Simulation summary

We ran r2SCAN+rVV10 on Ba₂RhGe (R3m) and found that its average volume per atom is 36.1 Å3/atom.